Calculated properties

[rSCAN] stannic oxide (P3221): computed smallest direct gap = 2.371 eV [experimental value: SnO2 (rutile, P42/mnm): band gap = 3.5 eV]